Q: What does DFT (r2SCAN) give for Ra$_{2}$SrTeO$_{6}$ in Fm$\bar{3}$m, no. 225?
A: The energy of formation is -2.51 eV/atom.